Simulation summary

MgPtSi (space group Pnma, No. 62), Sb replacing Si (Sb_Si), substituted fraction x = 1/16 by DFT-r2SCAN => density of states within about 0.4 eV of the Fermi energy 0.282 states/eV per atom
Ti8Nb (space group I4/mmm, No. 139), (110) surface, 18.4 Å thin film by DFT-HSE06 (remark: doubtful: it includes the strain energy of another functional's geometry) => surface energy γ 1.86 J m⁻²
Zr3Fe2Cu (space group P4/mmm, No. 123) by DFT-r2SCAN => density of states within about 0.2 eV of the Fermi energy 0.551 states/eV per atom
Ba3NiO4 (space group R-3c, No. 167), Cs replacing Ba (Cs_Ba), substituted fraction x = 1/12 by DFT-r2SCAN => calculated widest band gap in the vicinity of the Fermi level 0.762 eV, calculated ε(lowest unoccupied) − ε(highest occupied) 0.000 eV